Simulation summary

NaCl-type hafnium carbide, +1% (111) biaxial strain by DFT (r2SCAN) → lowest optical phonon at the zone centre (negative if imaginary) 400.7 cm⁻¹
Ge2 Ni1 Y1 [Amm2, No. 38] by DFT (r2SCAN) → lowest optical phonon at the zone centre (negative if imaginary) 36.85 cm⁻¹
cesium hexafluorobromate [R$\bar{3}$m, No. 166], +2.25% (11$\bar{2}$0) biaxial strain by PET-OMat-S+D3(BJ) (machine-learned potential) → lowest optical phonon at the zone centre (negative if imaginary) 23.00 cm⁻¹
Y6Al2C [Fm-3m] by SevenNet-l3i5 (machine-learned potential) → lowest optical phonon at the zone centre (negative if imaginary) -45.63 cm⁻¹
Ca2AgAlTe4 [I-42m] by PET-OMAD-S (machine-learned potential) → lowest optical phonon at the zone centre (negative if imaginary) 24.91 cm⁻¹
SrCaSb [I4/mmm], at 4 GPa by BEEF-vdW → lowest optical phonon at the zone centre (negative if imaginary) 64.95 cm⁻¹
Cd1 S4 Se2 Zn5 [P3m1, No. 156] by Stillinger-Weber (force field) → lowest optical phonon at the zone centre (negative if imaginary) 39.56 cm⁻¹
O1 Se3 Te1 [P1, No. 1], +1% (010) biaxial strain by MACE-MPA-0 (machine-learned potential) → lowest optical phonon at the zone centre (negative if imaginary) 27.42 cm⁻¹